Simulation summary

LiAgCu intermetallic in P3m1 by HSEsol+SOC → N(E) within ~0.2 eV of E_F 0.232 states/eV per atom, mean Fermi velocity ⟨v_F⟩ 12.37 10⁵ m/s
AuCu4 intermetallic in I4/m by hybrid DFT (HSE06) → N(E) within ~0.2 eV of E_F 0.231 states/eV per atom
CuMg3Zn2 intermetallic in Amm2 by vdW-DF3-opt2 → N(E) within ~0.2 eV of E_F 0.320 states/eV per atom
PtPdGeSi in Pmn21, lattice parameters set to PtNiGeSi values by HSEsol+SOC → N(E) within ~0.2 eV of E_F 0.199 states/eV per atom